Calculated properties

r²SCAN run on Pt3AlO2 (R-3m) finished: formation energy = -1.40 eV/atom
r²SCAN run on Ti4Ru3Cu3 (Pm) finished: formation energy = -0.54 eV/atom